Computed values

1. NaFe₄S₄ (P1, no. 1): r2SCAN+rVV10 ρ 3.53 g/cm3, decomposition energy (negative if stable) 29 meV/atom, atomisation energy per atom 4.31 eV per atom